Relaxed structures from a DFT study of these cases:
- bis(ethylcyclopentadienyl)ruthenium adsorbed on a full inhibitor layer of (dimethylamino)trimethylsilane (bound by SiMe3(NMe2) → SiC5H14N* + ½ H2; 2.2 per nm²) on bare Ru(10-10)
- the reaction Ru(EtCp)2 → C14H17Ru* + H* (by C-H scission; Ru(EtCp)2 = bis(ethylcyclopentadienyl)ruthenium) at a full inhibitor layer of (dimethylamino)trimethylsilane (bound by SiMe3(NMe2) → SiC5H14N* + ½ H2; 2.2 per nm²) on bare Ru(10-10)
- the reaction [C5H14NSi]* + Ru(EtCp)2 → EtCp* + [C5H14NSi]Ru(EtCp)* (Ru(EtCp)2 = bis(ethylcyclopentadienyl)ruthenium) at a full inhibitor layer of (dimethylamino)trimethylsilane (bound by SiMe3(NMe2) → SiC5H14N* + ½ H2; 2.2 per nm²) on bare Ru(10-10)
- bis(ethylcyclopentadienyl)ruthenium adsorbed on a full inhibitor layer of (dimethylamino)trimethylsilane (bound by SiMe3(NMe2) → SiC5H14N* + ½ H2; 2.2 per nm²), less one molecule per cell, on bare Ru(10-10)
- the reaction Ru(EtCp)2 → C14H17Ru* + H* (by C-H scission; Ru(EtCp)2 = bis(ethylcyclopentadienyl)ruthenium) at a full inhibitor layer of (dimethylamino)trimethylsilane (bound by SiMe3(NMe2) → SiC5H14N* + ½ H2; 2.2 per nm²), less one molecule per cell, on bare Ru(10-10)

They can include metastable forms and reference structures, such as a clean host or a free molecule. Learned potentials proposed many of the starting structures, and made any amorphous part.

A slab (C24H46N2Ru65Si2, net moment 0.6 μB), relaxed in r2SCAN+rVV10 with the first 32 atoms held:
139
Lattice="10.788 0 0 -5.394 8.5036 0 0 0 30" pbc="T T F"
Ru 0 1.063 6
Ru 2.697 1.063 6
Ru 5.394 1.063 6
Ru 8.091 1.063 6
Ru -2.697 5.315 6
Ru 0 5.315 6
Ru 2.697 5.315 6
Ru 5.394 5.315 6
Ru -1.349 3.189 6.779
Ru 1.349 3.189 6.779
Ru 4.046 3.189 6.779
Ru 6.743 3.189 6.779
Ru -4.045 7.441 6.779
Ru -1.348 7.441 6.779
Ru 1.349 7.441 6.779
Ru 4.046 7.441 6.779
Ru 1.349 1.063 8.336
Ru 4.045 1.063 8.336
Ru 6.743 1.063 8.336
Ru 9.44 1.063 8.336
Ru -1.349 5.315 8.336
Ru 1.349 5.315 8.336
Ru 4.046 5.315 8.336
Ru 6.743 5.315 8.336
Ru 0 3.189 9.114
Ru 2.697 3.189 9.114
Ru 5.394 3.189 9.114
Ru 8.091 3.189 9.114
Ru -2.697 7.441 9.114
Ru 0 7.441 9.114
Ru 2.697 7.441 9.114
Ru 5.394 7.441 9.114
Ru 0.006 1.06 10.718
Ru 2.7 1.063 10.704
Ru 5.397 1.081 10.698
Ru 8.095 1.067 10.708
Ru -2.706 5.306 10.704
Ru -0.002 5.305 10.686
Ru 2.72 5.32 10.678
Ru 5.396 5.332 10.703
Ru 1.366 3.192 11.439
Ru -1.341 3.192 11.503
Ru 4.058 3.193 11.458
Ru 6.728 3.19 11.457
Ru -4.049 7.436 11.487
Ru -1.349 7.429 11.469
Ru 1.348 7.429 11.459
Ru 4.053 7.431 11.478
Ru 9.484 1.007 13.016
Ru 1.311 1.057 13.009
Ru 4.064 1.072 12.963
Ru 6.723 1.063 12.98
Ru -1.338 5.342 13.018
Ru 1.339 5.293 12.963
Ru 4.079 5.295 12.987
Ru 6.734 5.299 13.018
Ru 2.682 3.216 13.72
Ru 8.136 3.195 13.733
Ru -0.009 7.439 13.668
Ru 2.651 7.394 13.718
Ru -2.696 7.456 13.676
Ru 5.381 3.168 13.789
Ru -0.017 3.278 13.776
Ru 5.403 7.474 13.888
H 8.123 1.404 14.227
H 1.79 1.223 15.384
C -1.371 3.565 15.391
Ru 0.315 5.427 15.379
C 2.282 2.199 15.516
H 3.061 4.61 15.564
H 2.869 7.347 15.583
H 6.457 0.834 15.756
H -2.367 5.56 15.767
H -0.802 8.065 15.752
C 2.08 6.592 15.904
N 5.316 2.598 15.962
H 1.531 2.834 15.979
H 4.807 6.251 15.983
H -0.734 1.571 16.106
C 2.328 5.184 16.117
C 5.479 7.114 16.051
H -2.526 8.094 16.111
H 7.375 2.262 16.232
H 6.397 4.392 16.164
C -1.729 4.778 16.168
H 6.482 6.669 16.175
C 6.434 1.733 16.369
C -1.078 2.563 16.366
Si 3.765 1.809 16.543
C -1.544 8.447 16.458
H 4.687 4.522 16.604
C 5.562 3.886 16.65
C 1.168 6.984 16.954
C 1.558 4.763 17.234
H 0.851 7.986 17.15
H 8.395 0.605 17.42
H 6.347 1.478 17.437
H -1.35 7.947 17.407
H 1.083 1.415 17.492
C -1.816 4.378 17.535
C -1.334 3.068 17.642
H 5.818 3.724 17.703
H 1.518 3.775 17.666
C 0.952 5.906 17.815
Si 5.17 7.831 17.761
C 1.03 0.612 18.22
H 7.251 5.397 18.249
C 3.466 8.479 18.172
H 2.009 0.138 18.281
C 3.765 2.304 18.363
H 3.787 5.463 18.388
H 2.803 7.647 18.39
H 3.603 3.368 18.511
H -1.242 2.516 18.565
C -2.541 5.115 18.608
H 4.734 2.06 18.811
H -2.064 6.078 18.816
H 3.005 1.772 18.925
N 5.408 6.625 19.04
H 8.95 0.559 19.094
H 0.806 1.051 19.195
C 0.477 5.942 19.23
C 4.314 5.719 19.308
H -0.843 7.689 19.286
H -0.284 5.182 19.397
H 0.846 8.042 19.643
H 7.495 3.411 19.714
H 4.68 4.789 19.762
H 1.341 5.598 19.813
C 0.053 7.301 19.772
C -2.7 4.312 19.895
H 3.57 6.148 20.003
H -3.802 7.471 20.168
H -1.74 3.985 20.301
C 5.981 7.071 20.3
H 7.588 4.897 20.665
H -0.164 7.227 20.839
H 5.371 7.839 20.807
H 6.048 6.224 20.989

A slab (C19H32NRu65Si, net moment 0.2 μB), relaxed in r2SCAN+rVV10 with the first 32 atoms held:
118
Lattice="10.788 0 0 -5.394 8.5036 0 0 0 30" pbc="T T F"
Ru 0 1.063 6
Ru 2.697 1.063 6
Ru 5.394 1.063 6
Ru 8.091 1.063 6
Ru -2.697 5.315 6
Ru 0 5.315 6
Ru 2.697 5.315 6
Ru 5.394 5.315 6
Ru -1.349 3.189 6.779
Ru 1.349 3.189 6.779
Ru 4.046 3.189 6.779
Ru 6.743 3.189 6.779
Ru -4.045 7.441 6.779
Ru -1.348 7.441 6.779
Ru 1.349 7.441 6.779
Ru 4.046 7.441 6.779
Ru 1.349 1.063 8.336
Ru 4.045 1.063 8.336
Ru 6.743 1.063 8.336
Ru 9.44 1.063 8.336
Ru -1.349 5.315 8.336
Ru 1.349 5.315 8.336
Ru 4.046 5.315 8.336
Ru 6.743 5.315 8.336
Ru 0 3.189 9.114
Ru 2.697 3.189 9.114
Ru 5.394 3.189 9.114
Ru 8.091 3.189 9.114
Ru -2.697 7.441 9.114
Ru 0 7.441 9.114
Ru 2.697 7.441 9.114
Ru 5.394 7.441 9.114
Ru -0.001 1.065 10.706
Ru 2.698 1.075 10.698
Ru 5.394 1.068 10.704
Ru 8.091 1.058 10.701
Ru -2.699 5.313 10.704
Ru 0 5.317 10.705
Ru 2.7 5.305 10.705
Ru 5.393 5.314 10.704
Ru -1.351 3.191 11.488
Ru 1.344 3.192 11.461
Ru 4.052 3.192 11.456
Ru 6.74 3.189 11.47
Ru -4.048 7.445 11.468
Ru -1.35 7.444 11.466
Ru 1.351 7.432 11.485
Ru 4.044 7.435 11.482
Ru 1.361 1.078 12.995
Ru 4.031 1.086 12.989
Ru 6.744 1.061 12.995
Ru 9.43 1.06 13.001
Ru -1.344 5.322 13.011
Ru 1.349 5.289 13.017
Ru 4.046 5.287 13.009
Ru 6.736 5.317 13.002
Ru -0.015 3.186 13.699
Ru 5.411 3.175 13.738
Ru 8.105 3.189 13.686
Ru -2.7 7.429 13.671
Ru 2.692 7.422 13.702
Ru -0.004 7.456 13.691
Ru 5.408 7.472 13.707
Ru 2.697 3.197 13.798
H -0.041 0.352 15.599
H 7.633 3.604 15.831
H 3.029 6.847 15.777
H -1.392 8.454 15.751
C 2.659 2.846 15.89
N 5.557 3.305 15.93
H 6.088 5.355 15.92
H 5.695 0.329 16.017
H 7.134 1.888 16.044
H 4.363 5.04 16.122
H 1.844 2.161 16.155
C 6.913 2.917 16.323
H 2.401 3.829 16.31
C 4.693 0.458 16.441
H -1.199 3.217 16.377
C 5.358 4.695 16.397
H 2.593 8.466 16.356
C 5.447 8.247 16.503
Si 4.24 2.267 16.638
H -1.473 5.673 16.571
C 2.966 7.495 16.694
H 0.318 3.97 16.785
H -3.154 8.373 16.968
H 1.018 6.697 17.146
C -0.678 3.753 17.181
C 4.358 7.64 17.215
C -4.139 8.041 17.253
H 7.069 3.055 17.4
H -0.732 8.446 17.406
H 5.49 4.747 17.483
C -1.395 5.069 17.481
C 1.98 6.831 17.64
H -2.406 4.901 17.862
H 2.335 5.843 17.946
H -0.851 5.643 18.236
C -0.539 2.873 18.384
C 4.904 7.068 18.41
C -4.475 7.309 18.43
Ru -0.135 0.706 18.466
C 4.304 2.556 18.502
H 1.83 7.432 18.542
H 8.162 2.176 18.844
H 1.644 3.015 18.797
H 3.993 3.559 18.801
H 5.302 2.374 18.914
H 3.627 1.841 18.979
C 9.208 2.202 19.107
C 0.678 2.64 19.097
H 4.345 6.531 19.162
H -3.787 6.991 19.199
C 0.397 1.841 20.246
C 9.782 1.571 20.254
H 9.25 0.993 20.994
H 1.114 1.499 20.977

A slab (C19H32NRu65Si, net moment 0.1 μB), relaxed in r2SCAN+rVV10 with the first 32 atoms held:
118
Lattice="10.788 0 0 -5.394 8.5036 0 0 0 30" pbc="T T F"
Ru 0 1.063 6
Ru 2.697 1.063 6
Ru 5.394 1.063 6
Ru 8.091 1.063 6
Ru -2.697 5.315 6
Ru 0 5.315 6
Ru 2.697 5.315 6
Ru 5.394 5.315 6
Ru -1.349 3.189 6.779
Ru 1.349 3.189 6.779
Ru 4.046 3.189 6.779
Ru 6.743 3.189 6.779
Ru -4.045 7.441 6.779
Ru -1.348 7.441 6.779
Ru 1.349 7.441 6.779
Ru 4.046 7.441 6.779
Ru 1.349 1.063 8.336
Ru 4.045 1.063 8.336
Ru 6.743 1.063 8.336
Ru 9.44 1.063 8.336
Ru -1.349 5.315 8.336
Ru 1.349 5.315 8.336
Ru 4.046 5.315 8.336
Ru 6.743 5.315 8.336
Ru 0 3.189 9.114
Ru 2.697 3.189 9.114
Ru 5.394 3.189 9.114
Ru 8.091 3.189 9.114
Ru -2.697 7.441 9.114
Ru 0 7.441 9.114
Ru 2.697 7.441 9.114
Ru 5.394 7.441 9.114
Ru 0 1.059 10.7
Ru 2.699 1.07 10.697
Ru 5.396 1.066 10.701
Ru 8.092 1.061 10.703
Ru -2.702 5.316 10.705
Ru 0.004 5.316 10.703
Ru 2.703 5.307 10.703
Ru 5.395 5.311 10.708
Ru 4.058 3.191 11.449
Ru -1.35 3.196 11.479
Ru 1.353 3.193 11.465
Ru 6.736 3.192 11.477
Ru -4.046 7.443 11.48
Ru -1.35 7.444 11.464
Ru 1.356 7.44 11.475
Ru 4.05 7.437 11.477
Ru 1.353 1.073 12.992
Ru 4.04 1.088 12.994
Ru 6.737 1.066 12.998
Ru 9.438 1.067 12.982
Ru -1.35 5.323 13.01
Ru 1.349 5.319 13.007
Ru 4.043 5.293 13.015
Ru 6.736 5.312 13.015
Ru -0.011 3.19 13.682
Ru 2.672 3.174 13.748
Ru 8.102 3.19 13.686
Ru -2.681 7.44 13.687
Ru -0.003 7.43 13.687
Ru 2.688 7.444 13.705
Ru 5.401 7.449 13.724
Ru 5.383 3.163 13.778
H 0.281 0.244 15.572
H 8.357 0.235 15.625
H 3.828 0.182 15.819
C 2.365 3.371 15.825
H 6.136 1.032 15.955
N 5.355 2.987 16.005
H 6.664 4.656 16.009
H 7.354 2.293 16.132
H 1.43 2.867 16.109
H 2.279 4.435 16.075
H 4.965 5.047 16.27
C 3.611 8.187 16.311
C 5.049 8.17 16.262
C 6.349 1.987 16.437
H -2.012 3.585 16.378
H -0.327 3.999 16.506
C 5.748 4.326 16.507
Si 3.735 2.529 16.715
C 3.558 0.673 16.763
H -1.756 5.997 16.762
H 2.503 0.455 16.959
C -1.25 3.922 17.09
H 1.097 7.635 17.121
C 5.509 7.452 17.411
H 6.344 1.859 17.527
C 3.182 7.468 17.471
H 4.149 0.229 17.57
H 5.913 4.307 17.591
C -1.631 5.309 17.604
H 1.615 6.062 17.667
H -4.248 7.245 17.656
C 1.766 7.137 17.83
Ru 9.807 0.701 18.094
H 1.151 2.715 18.237
C -1.063 2.919 18.184
H -2.567 5.276 18.168
C 4.364 7.027 18.151
H -0.857 5.707 18.262
C 3.836 3.052 18.531
C 0.199 2.452 18.67
H 3.664 4.122 18.667
C 8.723 2.36 19.041
H 7.661 2.54 18.965
H 4.801 2.803 18.984
H 3.077 2.516 19.106
H 4.387 6.453 19.066
C 1.382 7.494 19.261
H 6.859 0.068 19.419
H 0.357 7.189 19.481
C -0.017 1.621 19.808
C 9.362 1.564 20.039
H 2.038 7.003 19.983
H 0.745 1.126 20.392
H 8.869 1.02 20.831

A slab (C19H32NRu65Si, net moment 1.1 μB), relaxed in r2SCAN+rVV10 with the first 32 atoms held:
118
Lattice="10.788 0 0 -5.394 8.5036 0 0 0 30" pbc="T T F"
Ru 0 1.063 6
Ru 2.697 1.063 6
Ru 5.394 1.063 6
Ru 8.091 1.063 6
Ru -2.697 5.315 6
Ru 0 5.315 6
Ru 2.697 5.315 6
Ru 5.394 5.315 6
Ru -1.349 3.189 6.779
Ru 1.349 3.189 6.779
Ru 4.046 3.189 6.779
Ru 6.743 3.189 6.779
Ru -4.045 7.441 6.779
Ru -1.348 7.441 6.779
Ru 1.349 7.441 6.779
Ru 4.046 7.441 6.779
Ru 1.349 1.063 8.336
Ru 4.045 1.063 8.336
Ru 6.743 1.063 8.336
Ru 9.44 1.063 8.336
Ru -1.349 5.315 8.336
Ru 1.349 5.315 8.336
Ru 4.046 5.315 8.336
Ru 6.743 5.315 8.336
Ru 0 3.189 9.114
Ru 2.697 3.189 9.114
Ru 5.394 3.189 9.114
Ru 8.091 3.189 9.114
Ru -2.697 7.441 9.114
Ru 0 7.441 9.114
Ru 2.697 7.441 9.114
Ru 5.394 7.441 9.114
Ru -0.003 1.057 10.704
Ru 2.698 1.067 10.699
Ru 5.394 1.07 10.698
Ru 8.09 1.054 10.702
Ru -2.705 5.317 10.698
Ru 0.003 5.309 10.704
Ru 2.7 5.321 10.698
Ru 5.389 5.306 10.712
Ru 1.331 7.443 11.423
Ru -1.355 3.189 11.475
Ru 1.351 3.199 11.468
Ru 4.043 3.189 11.461
Ru 6.739 3.181 11.479
Ru -4.045 7.443 11.484
Ru -1.351 7.444 11.46
Ru 4.048 7.438 11.473
Ru 1.352 1.081 13.003
Ru 4.04 1.09 12.988
Ru 6.751 1.05 12.99
Ru 9.454 1.057 13.008
Ru -1.355 5.32 13.002
Ru 4.06 5.302 13.003
Ru 6.749 5.307 13.006
Ru 1.38 5.359 12.997
Ru -0.014 3.203 13.674
Ru 2.669 3.155 13.743
Ru 8.107 3.193 13.681
Ru -0.032 7.393 13.698
Ru 5.413 7.425 13.694
Ru -2.666 7.457 13.685
Ru 5.382 3.152 13.784
Ru 2.771 7.455 13.839
H 1.333 8.322 14.51
C 2.613 3.846 15.732
H 3.643 0.343 15.753
H 3.058 4.845 15.813
C 3.366 7.436 15.804
H 5.623 7.072 15.884
H 5.706 0.777 16.03
N 5.364 2.853 16.006
H 7.171 1.741 16.051
H 1.598 3.929 16.136
H 7.007 4.187 16.094
H 0.603 2.021 16.206
H -1.859 3.007 16.225
H 5.424 4.936 16.302
C 6.151 1.682 16.43
C 4.647 7.123 16.389
C 6.018 4.062 16.547
H 2.16 0.686 16.62
C 3.24 0.844 16.642
Si 3.67 2.67 16.676
H 1.382 7.587 16.828
C 2.443 7.408 16.913
C -0.051 2.03 17.068
C -1.384 2.528 17.073
H 3.642 0.342 17.528
Ru 9.413 0.358 17.465
H 6.192 1.615 17.524
H 6.133 3.993 17.636
C 4.477 6.792 17.777
C 3.096 6.969 18.105
C 0.225 1.502 18.368
C 8.846 2.292 18.362
C 3.774 3.12 18.502
H 5.254 6.458 18.452
H 0.444 6.181 18.589
H 1.148 1.04 18.682
H 7.857 2.571 18.693
H 3.944 4.186 18.66
H 1.518 4.794 18.687
H 4.559 2.56 19.019
H 2.824 2.862 18.978
C -0.952 1.655 19.175
C 1.216 5.708 19.199
C 2.407 6.65 19.4
H 2.057 7.572 19.876
H 3.128 6.201 20.09
H 0.767 5.434 20.155
H 5.009 7.79 20.543
C 9.683 1.324 20.626
H 8.636 1.071 20.818
H 0.853 0.459 20.999
C 10.587 0.199 21.112
H -0.901 2.23 21.211
H 5.017 8.491 22.168

A slab (C19H32NRu65Si, net moment 0.3 μB), relaxed in r2SCAN+rVV10 with the first 32 atoms held:
118
Lattice="10.788 0 0 -5.394 8.5036 0 0 0 30" pbc="T T F"
Ru 0 1.063 6
Ru 2.697 1.063 6
Ru 5.394 1.063 6
Ru 8.091 1.063 6
Ru -2.697 5.315 6
Ru 0 5.315 6
Ru 2.697 5.315 6
Ru 5.394 5.315 6
Ru -1.349 3.189 6.779
Ru 1.349 3.189 6.779
Ru 4.046 3.189 6.779
Ru 6.743 3.189 6.779
Ru -4.045 7.441 6.779
Ru -1.348 7.441 6.779
Ru 1.349 7.441 6.779
Ru 4.046 7.441 6.779
Ru 1.349 1.063 8.336
Ru 4.045 1.063 8.336
Ru 6.743 1.063 8.336
Ru 9.44 1.063 8.336
Ru -1.349 5.315 8.336
Ru 1.349 5.315 8.336
Ru 4.046 5.315 8.336
Ru 6.743 5.315 8.336
Ru 0 3.189 9.114
Ru 2.697 3.189 9.114
Ru 5.394 3.189 9.114
Ru 8.091 3.189 9.114
Ru -2.697 7.441 9.114
Ru 0 7.441 9.114
Ru 2.697 7.441 9.114
Ru 5.394 7.441 9.114
Ru 0.004 1.063 10.694
Ru 2.697 1.065 10.694
Ru 5.401 1.06 10.7
Ru 8.086 1.056 10.698
Ru -2.694 5.309 10.705
Ru 0.002 5.313 10.703
Ru 2.702 5.311 10.697
Ru 5.389 5.315 10.703
Ru 4.059 3.195 11.447
Ru -1.352 3.173 11.512
Ru 1.35 3.202 11.471
Ru 6.74 3.19 11.481
Ru -4.045 7.442 11.459
Ru -1.351 7.444 11.454
Ru 1.356 7.443 11.474
Ru 4.051 7.463 11.475
Ru 1.373 1.071 12.962
Ru 4.04 1.079 12.989
Ru 6.727 1.066 12.987
Ru -1.353 5.312 13.01
Ru 1.343 5.323 12.998
Ru 4.047 5.314 12.993
Ru 6.741 5.322 13.001
Ru 9.451 1.046 13.063
Ru 0.009 3.198 13.716
Ru 2.674 3.162 13.723
Ru 8.073 3.197 13.709
Ru -2.669 7.421 13.672
Ru -0.028 7.447 13.706
Ru 5.433 7.392 13.741
Ru 5.357 3.183 13.754
Ru 2.696 7.414 13.788
H 1.344 6.489 14.607
C 9.629 0.475 15.037
H 1.063 0.463 15.575
C 0.07 0.077 15.773
H 7.502 0.222 15.774
C 2.258 3.432 15.777
H 3.655 0.284 15.875
C 3.151 8.482 15.895
H 7.212 2.459 15.985
N 5.223 3.177 15.992
H 2.119 4.496 15.995
H 6.488 4.875 15.956
H 5.951 1.226 16.091
H 1.342 2.892 16.054
H 4.78 5.233 16.156
C 6.24 2.219 16.43
C 5.571 4.541 16.45
Si 3.633 2.664 16.717
C 3.516 0.803 16.831
H -0.151 4.193 16.807
C 3.678 7.781 17.035
C 5.096 7.858 16.963
H 2.514 0.566 17.206
Ru 9.721 1.366 17.174
H 0.898 7.335 17.179
H 8.062 3.857 17.303
H 6.355 2.215 17.523
C -0.555 3.513 17.541
H 5.708 4.572 17.539
H 4.233 0.402 17.552
H 2.882 5.936 17.629
H 5.788 7.406 17.66
C -1.933 3.329 17.804
C 2.873 6.97 17.996
C 1.423 7.415 18.135
C 0.176 2.656 18.417
H 1.248 2.576 18.468
C 3.773 3.18 18.539
H 1.361 8.453 18.47
H 3.507 4.218 18.74
C 8.719 2.357 18.838
H 4.791 3.02 18.91
H 0.893 6.787 18.853
H 3.372 6.951 18.971
C -0.757 1.94 19.236
H 3.13 2.545 19.151
H 7.796 2.014 19.282
H 1.269 0.044 19.455
H 9.651 0.164 20.334
C 0.995 0.52 20.398
C -0.446 1.012 20.37
H 1.687 1.347 20.566
H -4.251 8.301 21.201
H -0.665 1.536 21.309

A slab (C5H14NRu64Si, net moment 0.1 μB), relaxed in r2SCAN+rVV10 with the first 32 atoms held:
85
Lattice="10.788 0 0 -5.394 8.5036 0 0 0 27.5" pbc="T T F"
Ru 0 1.063 6
Ru 2.697 1.063 6
Ru 5.394 1.063 6
Ru 8.091 1.063 6
Ru -2.697 5.315 6
Ru 0 5.315 6
Ru 2.697 5.315 6
Ru 5.394 5.315 6
Ru -1.349 3.189 6.779
Ru 1.349 3.189 6.779
Ru 4.046 3.189 6.779
Ru 6.743 3.189 6.779
Ru -4.045 7.441 6.779
Ru -1.348 7.441 6.779
Ru 1.349 7.441 6.779
Ru 4.046 7.441 6.779
Ru 1.349 1.063 8.336
Ru 4.045 1.063 8.336
Ru 6.743 1.063 8.336
Ru 9.44 1.063 8.336
Ru -1.349 5.315 8.336
Ru 1.349 5.315 8.336
Ru 4.046 5.315 8.336
Ru 6.743 5.315 8.336
Ru 0 3.189 9.114
Ru 2.697 3.189 9.114
Ru 5.394 3.189 9.114
Ru 8.091 3.189 9.114
Ru -2.697 7.441 9.114
Ru 0 7.441 9.114
Ru 2.697 7.441 9.114
Ru 5.394 7.441 9.114
Ru -0.001 1.065 10.701
Ru 2.7 1.073 10.7
Ru 5.396 1.068 10.702
Ru 8.09 1.063 10.702
Ru -2.698 5.313 10.703
Ru 0 5.312 10.704
Ru 2.699 5.304 10.699
Ru 5.396 5.31 10.701
Ru 4.06 3.19 11.446
Ru -1.351 3.189 11.494
Ru 1.351 3.189 11.468
Ru 6.739 3.189 11.476
Ru -4.043 7.445 11.463
Ru -1.348 7.445 11.461
Ru 1.347 7.439 11.464
Ru 4.045 7.438 11.46
Ru 1.347 1.071 13.006
Ru 4.036 1.098 12.999
Ru 6.735 1.066 13.008
Ru 9.436 1.053 13.012
Ru -1.352 5.325 13.013
Ru 1.35 5.31 13.007
Ru 4.036 5.29 13.005
Ru 6.74 5.312 13.005
Ru -0.013 3.19 13.696
Ru 8.105 3.185 13.699
Ru -2.706 7.446 13.679
Ru 0.008 7.438 13.683
Ru 2.698 7.434 13.681
Ru 5.393 7.44 13.682
Ru 2.679 3.178 13.769
Ru 5.4 3.187 13.779
H 4.616 0.388 15.771
C 2.438 3.28 15.854
H 6.357 5.253 15.926
N 5.44 3.347 16.004
H 7.551 3.182 16.073
H 2.278 4.33 16.128
H 4.599 5.294 16.099
H 6.679 1.633 16.199
H 1.558 2.711 16.191
C 5.505 4.773 16.415
C 6.662 2.68 16.498
H 3.113 0.279 16.68
C 4.106 0.741 16.675
Si 3.923 2.598 16.714
H 4.655 0.38 17.549
H 5.622 4.852 17.502
H 6.744 2.761 17.591
C 3.879 3.09 18.529
H 3.626 4.142 18.671
H 3.096 2.5 19.016
H 4.813 2.885 19.06
